1. surface reaction HCN_ads → CH_ads + N_ads on CoAl(110), Al/Co termination: harmonic transition-state theory on RPBE//rev-vdW-DF2 log10(kf/s⁻¹) at 200 °C -3.6, log10(kf/s⁻¹) at 300 °C -0.7, log10(kf/s⁻¹) at 400 °C 1.4, log10 of the reverse rate constant in s⁻¹ at 300 °C, per site at unit coverages 0.0, log10 of the fraction of gas-phase collisions with the surface that lead to reaction at 300 °C -5.2
2. surface-hydroxylated m-HfO2(-111) (2.3 OH_t and 2.3 OH_br per nm²), O atom (bonded to C, and to Hf of the surface) of intact adsorbed hexafluoroacetylacetone (enol), surface coverage 0.76 nm⁻²: HSE06 ΔSCF on r²SCAN+rVV10 geometries (remark: not checked against measurements; at best metastable, as a reacted form is lower; a bond of the surface opens) core-level O 1s binding-energy shift (relative to O bonded to C in gaseous Hhfac) -2.16 eV